Computed values

r2SCAN+rVV10 predicts that Zr₂SiSe₆ in P2₁/c, No. 14 has a computed E_gap of 0.66 eV.
r2SCAN gives Co₂SiB(101) surface in P2₁, No. 4 a work function Φ of 4.70 eV.
r2SCAN+rVV10 predicts that ZnScInSe4 in P21/m has an enthalpy of formation of -1.18 eV/atom.
r2SCAN predicts that WTc₃C₂ in P-6m2, No. 187 has a bulk elastic modulus of 358 GPa.